Calculated properties

compound & symmetry & case & functional & remark & result \\
\hline
rhombohedral Cu9S5 & - & r2SCAN lattice parameters and atomic positions & hybrid DFT (HSE06) & - & G/A (ballistic) across (0001) 0.126 ×10¹⁵ S/m²; G/A (ballistic) across (10-10) 0.287 ×10¹⁵ S/m²; G/A (ballistic) across (11-20) 0.283 ×10¹⁵ S/m²; G/A (ballistic) across (10-11) 0.286 ×10¹⁵ S/m² \\
H2S on θ-TaN(0001), clean Ta-terminated slab & - & coverage 1.12 per nm², reacted: split into S (on Ta) and 2 × H (on Ta), 2 S-H bonds opened & rev-vdW-DF2 & the same calculation in r2SCAN+rVV10 missed its lab check; the surface is metastable, as it has a lower form; other products may be lower & adsorption energy of the reacted state relative to the gas-phase molecule (negative if exothermic) -6.35 eV \\
gaseous SFCl⁻ & - & doublet, anion of: chlorofluorosulfur & ωB97X-D3(BJ) & - & distance between S and F 1.751 Å; distance between S and Cl 2.396 Å; Cl–S–F valence angle 161 ° \\
loss of one H atom from adsorbed CH3NC(CH3)NCH2 to the Al/Ni-terminated NiAl(110) surface, leaving CH3NC(CH3)NCH* and H* & - & - & rev-vdW-DF2 & - & C–H distance in the transition state, breaking bond 1.77 Å; ν_imag of the transition state (magnitude, slab frozen) 695 1/cm; net Bader charge of the adsorbate at the transition state -1.65 e; zero-point energy contribution to the forward activation barrier -0.16 eV \\
CH2NH adsorbed on Rh(111) & - & - & rev-vdW-DF2 & - & ΔZPE of adsorption 0.06 eV; total net Bader charge summed over the adsorbate atoms -0.28 e; ΔWF on adsorption, 1.01 nm² per adsorbate -0.56 eV; harmonic ν_max of the adsorbate 3328 1/cm \\
Er-doped monoclinic Hf0.5Zr0.5O2 (P21/c) with Er on 6.25% of cation sites and charge-compensating vacancies on 1.56% of O sites & - & in-plane cell vectors of the polar phase's (111) plane scaled by 0% biaxial strain, own orientation of lowest energy, one special quasi-random Hf15Zr15Er2O63 cell & r2SCAN+rVV10 & the monoclinic phase is strongly distorted & mean Born charge of erbium 3.91 e; mean Born charge of hafnium 5.19 e; mean Born charge of zirconium 5.28 e; mean Born charge of oxygen -2.62 e \\
amorphous In-Ga-Zn oxide (In:Ga:Zn = 2:1:1) & - & O atom (bonded to 4 In at 2.17 to 2.24 Å), defect-free, quenched sample 3 & DFT (r2SCAN) & such values missed their lab check; a learned potential made the glass & ¹⁷O NMR quadrupolar coupling parameter C_Q 2.43 MHz; quadrupolar asymmetry parameter ηQ 0.46 \\
Mo(110)-(2×1) with 0.5 ML of O in threefold hollow sites & - & Cl atom (in Cl4Si2; bonded to Si; one of 4 alike) of reacted Si2Cl6 (split into Cl4Si2 (on O) and 2 × Cl (on Mo)), θ = 0.89 nm⁻² & r2SCAN on r2SCAN+rVV10 geometries & other products may be lower & ground-state Bader charge of Cl -0.74 e; Bader atomic charge q(Cl) in the core-hole final state, hole charge counted -0.04 e; adsorbate's uptake of Bader electrons in response to core ionisation (overstates the charge transfer) 0.44; difference between the highest and lowest initial-state Cl 2p3/2 shifts of like atoms 0.07 eV \\
elementary step C2H5* + O* → CH3CH* + OH* on Cu(111) & - & - & r2SCAN+rVV10//rev-vdW-DF2 & not checked against measurements & reaction energy with each species adsorbed separately 0.03 eV \\
a-SiO2 slab with 4.1 surface OH per nm² & - & reaction OH* + FC6H4NH2 → C6H5FN* + H2O, surface cell area 1.45 nm² & ωB97M-V//r2SCAN+rVV10 & not checked against measurements; one patch of a glass that a learned potential made; the slab has a lower form & reaction energy to the adsorbed products, relative to the separated reactants -0.50 eV; reaction energy including product desorption, relative to the separated reactants -0.01 eV; E_des of the gaseous product 0.49 eV \\
N occupying the oxygen site in underdense a-InGaZnO4 (ρ = 4.75 g cm⁻³) & - & on O site, pre-defect bond distances to Ga/In/In = 1.83/2.10/2.21 Å, EC − EF = 0, w.r.t. ½N2 and ½O2 & HISS & a learned potential made the glass; not checked against measurements, and a related check on crystals missed; a single hole may be bound too weakly; one site in one model & formation energy in charge state 0 4.68 eV \\
the reaction CCHC* → CHC* + C* on Ru(0001) precovered with 3.9 CO per nm² & - & 1.02 nm² cell & harmonic transition-state theory on optB88-vdW//rev-vdW-DF2 & the same calculation in rev-vdW-DF2 missed its lab check on clean surfaces' barriers & decadic logarithm of the forward rate coefficient in s⁻¹ at 200 °C 3.6; decadic logarithm of the forward rate coefficient in s⁻¹ at 300 °C 5.4; decadic logarithm of the forward rate coefficient in s⁻¹ at 400 °C 6.6; log10 of the reverse rate constant in s⁻¹ at 300 °C, per site at unit coverages 3.4 \\
gaseous VH2 & - & name: vanadium dihydride & ωB97M-V//ωB97X-D3(BJ) & - & weight of V-centered 3d orbitals in the relaxed anion's excess-electron orbital 56 %; weight of V-centered 4s orbitals in the relaxed anion's excess-electron orbital 41 %; root-mean-square orbital radius r_rms of the excess electron (relaxed anion) 1.9 Å \\
perovskite SrTiO3 with 1 Ge for Ti in 8 formula units & - & stress-free, space group R3, pseudocubic axes a ≤ b ≤ c, single domain at 0 K and fixed strain & DFT (PBEsol) & the same calculation in r2SCAN+rVV10 missed its lab check; a very soft mode makes the permittivity uncertain along one axis; functionals disagree over twofold along one direction; functionals disagree on whether it's polar; the cell is polar, so this may be a frozen ferroelectric's response; its symmetry isn't settled; omits the quantum motion that keeps real SrTiO3 non-polar & lowest principal static dielectric constant 1000; intermediate principal value of the static permittivity tensor 1000; maximum static dielectric eigenvalue ε_max 1780 \\
elementary step SiH4* + Cl* → SiH3* + HCl* on W(110) & - & - & harmonic transition-state theory on r2SCAN+rVV10//rev-vdW-DF2 & the same calculation in rev-vdW-DF2 missed its lab check on barriers; only an estimate, as no saddle converged & log10 k_fwd (s⁻¹ per site, unit coverages) at 200 °C -10.6; log10 k_fwd (s⁻¹ per site, unit coverages) at 300 °C -6.2; log10 k_fwd (s⁻¹ per site, unit coverages) at 400 °C -3.1; log10 of the reverse rate constant in s⁻¹ at 300 °C, per site at unit coverages 11.8 \\
a-HfO2 slab with 6.7 surface OH per nm² & - & reaction O-H* + BuCCH → O-(BuCCH·H)* (BuCCH = 1-hexyne), surface cell area 1.19 nm² & HSE06-D3(BJ)//r2SCAN+rVV10 & not checked against measurements; one patch of a glass that a learned potential made & energy of the adsorbed products relative to the separated reactants, with surface annealing -2.28 eV \\
Pb2ZrTiO6 & R3m & interstitial N & hybrid DFT (HSE06) & a lower state may be missing; a further charge may be stable; this method missed its lab check & most positive thermodynamically stable charge state 3 e \\
amorphous Ga-Zn-O with Ga:Zn = 5:1 & - & O atom (bonded to 2 Ga and 1 Zn; to 3 Ga and 1 Zn without the defect; 1.41 Å from the defect) at interstitial H (charge +1; as a hydroxyl; nearest metals Ga at 2.3 Å, Ga at 2.4 Å, Zn at 2.4 Å, Ga at 2.7 Å and Ga at 2.8 Å) & HSE06 on r2SCAN geometries & such values missed their lab check; a learned potential made the glass & ¹⁷O NMR quadrupolar coupling parameter C_Q 2.48 MHz \\
amorphous Ga-Zn-O with Ga:Zn = 2:1 & - & Ga atom (neighbours O at 1.78, 1.82, 1.89 and 2.00 Å; nearest metal Ga at 2.75 Å; 2.42 Å from the defect) at an O vacancy (charge +1; the missing O was bonded to 2 Ga and 1 Zn; nearest metals Ga at 1.5 Å, Zn at 2.3 Å, Ga at 2.4 Å, Ga at 3.0 Å and Ga at 3.1 Å) & DFT (r2SCAN) & a learned potential made the glass; this form is never the stable one in HSE06 & s-like net spin within the atom's PAW radius 0.002 electrons; atomic p spin population (PAW sphere) 0.010 electrons; spin-up minus spin-down d occupation in the atom's PAW sphere 0.008 electrons \\
gas-phase reaction GaH2(nPr) → GaH3 + propene & - & - & transition-state theory on r2SCAN-D4//PBE0-D3(BJ) & not checked against measurements; the saddle lies below the separated products & log10[k∞(200 °C)/s⁻¹] 0.8; log10[k∞(300 °C)/s⁻¹] 2.9; log10[k∞(400 °C)/s⁻¹] 4.4 \\
Me2S2 adsorbed on hydroxylated α-Al2O3(0001), with 15.3 bridging OH per nm² & - & adsorbed without dissociation, 0.73/nm² & r2SCAN+rVV10 & not checked against measurements & adsorption energy E_ads (negative = exothermic) -0.58 eV \\
amorphous In-Ga-O with In:Ga = 2:1 & - & In atom (bonded to 5 O at 2.03 to 2.16 Å), quenched, defect-free, sample ID 2 & HSE06 on r2SCAN geometries & such values missed their lab check, which had only other elements; a learned potential made the glass & ¹¹⁵In nuclear quadrupole coupling constant (C_Q) 300 MHz \\
amorphous Si3N4 with 4.3 NH2 and 4.3 NH per 100 Å² of surface & - & 1-octanethiol adsorbed, surface cell area 2.33 nm² & ωB97M-V//r2SCAN+rVV10 & not checked against measurements; one patch of a glass that a learned potential made; the slab has a lower form & E_ads of the molecule (negative = bound) -1.08 eV \\
gas-phase electron-impact dissociative ionization e + RhF2(NH2) → RhF2⁺ + NH2 + 2e & - & - & PBE0-D3(BJ)//ωB97X-D3(BJ) & not checked against measurements; a ground state's spin is unsure & thermodynamic energy threshold E_thr at 0 K 12.57 eV \\
PTa & I41md, no. 109 & freestanding NW (wire axis ∥ [110], D = 0.92 nm), 20 atoms/cell, cell formula Ta10P10 & PBEsol on rescaled r2SCAN geometries & this method missed its lab check on elements' work functions & workfunction ϕ 4.36 eV \\
polar orthorhombic (Pca21) Hf0.5Zr0.5O2 & - & (101) film at 0% biaxial strain, one quasi-random Hf16Zr16O64 cell & r2SCAN+rVV10 & not checked against measurements & mean static dielectric constant at fixed strain 22.9; εzz^S (static, z along the film normal) 22.0; mean optical dielectric constant 4.90; εaa(0) at fixed strain, a being the long axis 20.0; ε22(0), electronic plus ionic, at fixed strain 24.8; κ along the polar axis c (static, fixed strain) 23.8 \\
In-on-B substitutional defect paired with a neighbouring H adatom in unsupported monolayer h-BN & - & - & rev-vdW-DF2 & such values missed their lab check & E(0/-) - E_VBM 2.00 eV; ε(0/-1) − E_vac -3.97 eV \\
hydroxylated wz-ZnO(0001) (5.6 μ-OH nm⁻²) & - & surface Zn atom (bonded to 4 O, and to N of the adsorbate; 0.7 Å below the adsorbate-free surface's top heavy atom) beside the adsorbed product of the step O-H* + Sn(NMe2)4 → O-Sn(NMe2)3* + HNMe2, θ = 0.92 nm⁻² & r2SCAN ΔSCF on r2SCAN+rVV10 geometries & its lab check passed, but had no case like this; the slab has an unscreened polarization field; the slab's own field lowers the top's lines by roughly 0.2 eV against the substrate's; its calibration, in a metal, may not carry over; the product may have lower forms & Zn 2p3/2 binding energy (referenced to the vacuum level of the adsorbate-free surface, calibrated to one measured line) 1024.16 eV \\
Al3Sc(111)/Ru(0001) coincidence interface containing interstitial nitrogen & - & lowest-energy interstitial site, 1 solute atom per 0.87 nm², 3:13 surface-cell match, 16.1° rotation, Ru strains of 2.7% and 2.7% & DFT (r2SCAN) & not checked against measurements; an idealized interface, with no sites tried inside the Ru & segregation energy relative to an interstitial site in bulk Al3Sc (negative = favourable) -0.69 eV \\
wurtzite Al0.67Sc0.33N alloyed with Ca and Si at 8.33% and 8.33% of the cation sites, respectively & - & 0 GPa, Al24Sc16Si4Ca4N48 quasirandom supercell, single configuration, one polar domain & DFT (r2SCAN) & the same calculation in r2SCAN+rVV10 missed its lab check & piezoelectric coefficient d33 21.4 pm/V; piezoelectric coefficient d31 -7.9 pm/V; piezoelectric coefficient d15 -2.7 pm/V; d33,f piezo coefficient of a clamped thin film (c-axis direction) 11.54 pm/V \\
tetragonal BaO3Ti & - & Fe_Ti center & DD-RSH-CAM & the perfect host is probably unstable at 0 K & nearest-neighbour Fe–O distance, charge state -1 1.93 Å; off-centre displacement of the Fe atom at charge -1 0.01 Å; nearest-neighbour Fe–O distance, charge state -2 2.09 Å; off-centre displacement of the Fe atom at charge -2 0.08 Å \\
Ba-doped monoclinic ZrO2 (P21/c) with Ba on 6.25% of cation sites and charge-compensating vacancies on 3.12% of O sites & - & in-plane cell vectors of the polar phase's (111) plane scaled by 0% biaxial strain, own orientation of lowest energy, one special quasi-random Zr30Ba2O62 cell & HSE06 on r2SCAN+rVV10 geometries & not checked against measurements; the monoclinic phase is strongly distorted & calculated band gap Eg (counting any defect levels) 5.33 eV \\